First-principles data

Compound	Symmetry	System	Functional	Remark	Result
SnY2Ge	C2/m, monoclinic	periodic 2/2 multilayer	GGA-PBEsol	-	average volume per atom 24.3 Å³ per atom
TaPt2Ni	I4/mmm	-	WC	-	power reflection coefficient at 589 nm 55.74 %; refractive index n (λ = 589 nm) 5.232; extinction coefficient at 589 nm 2.906; refractive index n (λ = 193 nm) 1.363; extinction coefficient at 193 nm 2.097
AuZn2	Fm-3m	-	HSEsol	-	computed VBM–CBM gap 0.00 eV
PtGeTe	P2_13, cubic	-	r²SCAN	-	average volume per atom 20.8 Å³ per atom
Cu2Pd3Zn	P-3m1, trigonal	-	r²SCAN	-	average volume per atom 13.5 Å³ per atom
Pd2Ag4SrBa	Amm2, orthorhombic	periodic 1/1 multilayer	GGA-PBEsol	-	average volume per atom 22.3 Å³ per atom
Bi2PbSnO4Cl2	Amm2, orthorhombic	-	r²SCAN	doubtful	reciprocal of the direction-averaged inverse hole effective mass 1.786 mₑ
AgFeCo8	P2/c, monoclinic	periodic 2/2 multilayer	r²SCAN	-	computed VBM–CBM gap 0.00 eV
Mo2MnMgO8	P2, monoclinic	periodic 1/1 multilayer	AM05+SOC	-	magnetic moment per atom 0.42 μ_B/atom
VCoS3	P2_1/m, monoclinic	-	LAK	-	mean density of states in a window of roughly ±0.4 eV centred on EF 0.429 states/eV per atom
Pt2Co3Fe3	Pmm2, orthorhombic	periodic 1/1 multilayer	r²SCAN	doubtful: it includes the strain energy of another functional's geometry	E_f -0.08 eV per atom
Ni2ZrSi2	I4/mmm, tetragonal	-	optPBE-vdW	-	mean density of states in a window of roughly ±0.4 eV centred on EF 0.614 states/eV per atom
GaMn2Zr2GeC2	P-6m2, hexagonal	periodic 1/1 multilayer	PET-OMat-S (machine-learned potential)	-	average volume per atom 13.9 Å³ per atom
MnLi2Br2Cl2	Cmmm, orthorhombic	periodic 1/1 multilayer	PBEsol+SOC	-	maximum atom-resolved spin moment 4.410 μ_B; largest magnitude of the atomic orbital moment μL 0.001 μ_B
Ni4Co4N	I4/mmm, tetragonal	periodic 1/1 multilayer	SevenNet-l3i5 (machine-learned potential)	-	Debye temperature from elastic constants 505.6 K
CuIn2AsS2	I-4m2	-	GGA-PBEsol	-	power reflection coefficient at 589 nm 31.42 %; refractive index n (λ = 589 nm) 3.308; extinction coefficient at 589 nm 0.856; refractive index n (λ = 193 nm) 1.436; extinction coefficient at 193 nm 2.192
LaFI2	-	sheet, two layers, turned 180°, I over F	rev-vdW-DF2	-	ionization potential (IP) 6.57 eV
SnIn2ZnSr	I4mm, tetragonal	-	SCAN	doubtful: it includes the strain energy of another functional's geometry	E_f -0.44 eV per atom
GaInSe2	-	2D slab, bilayer, parallel stacking, Se over Ga	SCAN	doubtful	ionization potential (IP) 5.55 eV
CrInFCl2	P4/mmm, tetragonal	-	BEEF-vdW	-	magnetic moment per atom 0.80 μ_B/atom
Na2TiAlTe4	P-3m1	1 + 1 superlattice	DFT-LDA	-	magnetic moment per atom 0.11 μ_B/atom
PdRu	P-3m1	2 + 2 superlattice	r²SCAN	-	volumetric mass density 12.11 g/cm3; avg. NN distance rNN 2.638 Å; unit-cell edge length a 2.735 Å; lattice parameter c 8.789 Å; average nearest-neighbor distance around Ru (CN = 12) 2.686 Å; average nearest-neighbor distance around Pd (CN = 12) 2.755 Å
HgGeS	Pmmn, orthorhombic	-	GGA-PBEsol	-	average volume per atom 22.4 Å³ per atom
Pb2Sn4S4TeSe	Cm	1 + 1 superlattice	GGA-PBEsol	-	E_f -0.41 eV per atom
Cr2B3	Cmcm, orthorhombic	-	r2SCAN-L	-	computed VBM–CBM gap 0.00 eV
CrGeO2	R-3m	-	GGA-PBEsol	-	magnetic moment per atom 0.72 μ_B/atom
LaGaTe2	Pmn21	-	MS-PBEl	-	reciprocal of the direction-averaged inverse hole effective mass 0.448 mₑ; median optical excitation energy 3.116 eV
Er2BiSe	R-3m	-	HISS	-	maximum atom-resolved spin moment 3.029 μ_B
WMo3Te2S2Se4	Pm, monoclinic	periodic 4/4 multilayer	rev-vdW-DF2	-	E_f -0.60 eV per atom
Sc4Au2TlCd	P4/mmm	2 + 2 superlattice	r²SCAN	-	volumetric mass density 8.847 g/cm3; avg. NN distance rNN 2.963 Å; average nearest-neighbor distance around Tl (CN = 14) 3.285 Å; average nearest-neighbor distance around Cd (CN = 14) 3.224 Å
Cu2AlInBr8	C2	1 + 1 superlattice	revTPSS	doubtful: it includes the strain energy of another functional's geometry	E_f -0.77 eV per atom
antiperovskite Lu3AlC	Pm-3m	-	r²SCAN	-	mean density of states in a window of roughly ±0.4 eV centred on EF 0.229 states/eV per atom